DFT results

- surface obtained by adsorbing 6.8 HF per nm² on the bare (111) face of bixbyite-structured In₂O₃, 1.78 nm² slab cell: r2SCAN+rVV10 (remark: a rebuilt layer, which a real surface needn't reach) E_VBM − E_vac for the upper half of the slab -6.99 eV, LUMO energy of the top half of the slab with respect to the vacuum level -5.00 eV
- amorphous Si₃N₄ with NH₂ and NH (rearranged, 1.7 NH₂/nm² replaced by Cl), 1.16 nm² slab cell: r2SCAN+rVV10 (remark: one patch of a glass that a learned potential made) E_VBM − E_vac for the upper half of the slab -5.60 eV, LUMO energy of the top half of the slab with respect to the vacuum level -1.22 eV
- a rearranged form of amorphous Al2O3 with F, after adsorbing 0.9 HF per nm², 1.11 nm² cell: r2SCAN+rVV10 (remark: a rebuilt layer, which a real surface needn't reach; one patch of a glass that a learned potential made) E_VBM − E_vac for the upper half of the slab -8.86 eV, LUMO energy of the top half of the slab with respect to the vacuum level -3.25 eV
- AlN(10-10), with one OH on each top Al and one H on each top N, after replacing 4.3 OH per nm² by F, 0.93 nm² cell: HSE06//r2SCAN+rVV10 (remark: the starting surface has a lower form) E_VBM − E_vac for the upper half of the slab -8.55 eV, LUMO energy of the top half of the slab with respect to the vacuum level -2.13 eV
- rearranged form of bare monoclinic HfO2(001), after replacing 11.4 O per nm² by S, 1.05 nm² slab cell: HSE06//r2SCAN+rVV10 (remark: a rebuilt layer, which a real surface needn't reach) E_VBM − E_vac for the upper half of the slab -7.49 eV, LUMO energy of the top half of the slab with respect to the vacuum level -4.81 eV
- initially clean InP(110) with 8.2 adsorbed HF molecules per nm², 1.47 nm² slab cell: HSE06//r2SCAN+rVV10 (remark: a rebuilt layer, which a real surface needn't reach; r2SCAN+rVV10 missed its lab check on level shifts) E_VBM − E_vac for the upper half of the slab -6.50 eV, LUMO energy of the top half of the slab with respect to the vacuum level -4.14 eV
- rearranged fluorinated wurtzite ZnO(101̄0) with surface F, after HF adsorption to a coverage of 6.0 nm⁻², 1.34 nm² slab cell: HSE06//r2SCAN+rVV10 (remark: a rebuilt layer, which a real surface needn't reach) E_VBM − E_vac for the upper half of the slab -8.26 eV, LUMO energy of the top half of the slab with respect to the vacuum level -4.78 eV
- rearranged OH-terminated amorphous SiO₂ with 0.7 OH/nm² replaced by Cl, 1.45 nm² slab cell: r2SCAN+rVV10 (remark: one patch of a glass that a learned potential made) E_VBM − E_vac for the upper half of the slab -8.09 eV, LUMO energy of the top half of the slab with respect to the vacuum level -1.70 eV
- initially bare rutile TiO2(110), after adsorbing 1.7 HBr per nm², 1.15 nm² cell: HSE06//r2SCAN+rVV10 (remark: sensitive to the slab's thickness) E_VBM − E_vac for the upper half of the slab -8.27 eV, LUMO energy of the top half of the slab with respect to the vacuum level -5.05 eV
- slab of GaN(0001) passivated with NH₂ on ¾ of its uppermost Ga atoms and NH₃ on the remaining ¼, 1.05 nm² slab cell: r2SCAN+rVV10 (remark: the polar slab has an unscreened field) E_VBM − E_vac for the upper half of the slab -5.29 eV, LUMO energy of the top half of the slab with respect to the vacuum level -1.78 eV
- hydroxylated rutile SnO2(110), with 4.7 terminal OH and 4.7 bridging OH per nm², after adsorbing 1.6 HF per nm², 1.29 nm² slab cell: HSE06//r2SCAN+rVV10 (remark: sensitive to the slab's thickness) E_VBM − E_vac for the upper half of the slab -8.30 eV, LUMO energy of the top half of the slab with respect to the vacuum level -4.93 eV
- 4H-SiC(0001), with one H on each top Si atom, after adsorbing 1.0 HF per nm², 0.98 nm² slab cell: HSE06//r2SCAN+rVV10 (remark: a rebuilt layer, which a real surface needn't reach; on the hexagonally stacked one of this polytype's two terraces; r2SCAN+rVV10 missed its lab check on level shifts) E_VBM − E_vac for the upper half of the slab -6.91 eV, LUMO energy of the top half of the slab with respect to the vacuum level -3.27 eV
- a rearranged form of bare β-Ga2O3(010), after adsorbing 7.3 H per nm², 1.37 nm² cell: r2SCAN+rVV10 (remark: a rebuilt layer, which a real surface needn't reach) E_VBM − E_vac for the upper half of the slab -6.37 eV, LUMO energy of the top half of the slab with respect to the vacuum level -2.77 eV
- initially bare Si0.5Ge0.5(100), with buckled dimers (p(2×2)), after adsorbing 6.5 Br per nm², 1.23 nm² cell: r2SCAN+rVV10 (remark: one random arrangement of the alloy; this method missed its lab check on level shifts) E_VBM − E_vac for the upper half of the slab -5.97 eV, LUMO energy of the top half of the slab with respect to the vacuum level -4.71 eV